First-principles data

## bismuth telluride (Bi2Te3), two-dimensional (2D) nanosheet
MACE-MPA-0 (machine-learned potential) results
lowest optical-branch frequency at the BZ center (negative for an imaginary mode): 37.20 cm⁻¹

## monoclinic silver metasilicate (Ag2SiO3) (No. 11), on the lattice of Ag2CO3
PBEsol results
lowest optical-branch frequency at the BZ center (negative for an imaginary mode): 36.65 cm⁻¹

## half-Heusler NiTiSi, -3.6% biaxial strain in the (110) plane, other dimensions held
PET-MAD-S 1.6 (machine-learned potential) results
lowest optical-branch frequency at the BZ center (negative for an imaginary mode): 343.2 cm⁻¹

## trigonal Zn3CdMg2O6 (No. 156)
MACE-MPA-0 (machine-learned potential) results
lowest optical-branch frequency at the BZ center (negative for an imaginary mode): 40.42 cm⁻¹

## monoclinic Sn2In2Cu (No. 15)
SevenNet-l3i5 (machine-learned potential) results
lowest optical-branch frequency at the BZ center (negative for an imaginary mode): 31.47 cm⁻¹

## trigonal ordered ZnS0.5Se0.5 (No. 156), +1% biaxial strain in the (0001) plane
PBE results
lowest optical-branch frequency at the BZ center (negative for an imaginary mode): 60.92 cm⁻¹

## monoclinic In2Al2P3Bi (No. 6)
PBEsol results
lowest optical-branch frequency at the BZ center (negative for an imaginary mode): -29.13 cm⁻¹

## Sr4As2O (I4/mmm), -1.5% uniaxial strain along [110]
PBEsol results
lowest optical-branch frequency at the BZ center (negative for an imaginary mode): -35.70 cm⁻¹

## Ba2TiMoO6 (P4/mmm)
PET-OMAD-S (machine-learned potential) results
lowest optical-branch frequency at the BZ center (negative for an imaginary mode): 103.2 cm⁻¹

## TiNbAlC (P-6m2), +1% uniaxial strain along [0001]
PBEsol results
lowest optical-branch frequency at the BZ center (negative for an imaginary mode): 87.58 cm⁻¹

## Ru11Rh (Pmm2)
SevenNet-0 (machine-learned potential) results
lowest optical-branch frequency at the BZ center (negative for an imaginary mode): -107.2 cm⁻¹

## rhombohedral ordered Sn0.5Si0.5C (No. 160)
PBEsol results
lowest optical-branch frequency at the BZ center (negative for an imaginary mode): 167.2 cm⁻¹